DFT results

Crystal & Symmetry & Functional & Enthalpy of formation [eV/atom] \\
\hline
TaNi2Cu & C2/m & r2SCAN meta-GGA & -0.20 \\